First-principles data

Li6AsPO8 (space group P23) by SevenNet-l3i5 (machine-learned potential) => lowest optical phonon frequency at Γ (imaginary shown as negative) 85.57 cm⁻¹
zinc sulfide (ZnS) (space group P3m1) by MACE-MPA-0 (machine-learned potential) => formation energy -0.82 eV/atom [measured: ZnS (phase not stated): formation enthalpy -205.6 kJ/mol (298 K)]
cubic BaTiO3 (space group Pm-3m), -1.2% biaxial strain in the (001) plane by r2SCAN => ρ 6.155 g/cc, average nearest-neighbor distance 2.147 Å, minimum first-shell distance around Ba 2.793 Å, longest center-to-vertex distance in the Ba coordination polyhedron 2.822 Å, out-of-plane strain normal to (001) 0.886 % [measured: unstrained BaTiO3 (cubic, Pm-3m): density 6.02 g/cm³]
CdSnTe2, free-standing 2D crystal by PBE => density of electronic states g(E) within roughly 0.2 eV on either side of the Fermi level 0.359 states/eV per atom
LiNaS2 (space group P63/mmc), -1.6% uniaxial strain along [1-100] by PBEsol => mean transverse strain ε_trans 0.471 %
Al4In2N5Sb (space group P3m1) by optB88-vdW (remark: doubtful: it includes the strain energy of another functional's geometry) => formation energy -0.96 eV/atom
NiPdCoFe (space group Pmm2) by MACE-MPA-0 (machine-learned potential) => formation energy -0.02 eV/atom
HgMgTe2 (space group R3m) by SevenNet-l3i5 (machine-learned potential) => lowest optical phonon frequency at Γ (imaginary shown as negative) 28.05 cm⁻¹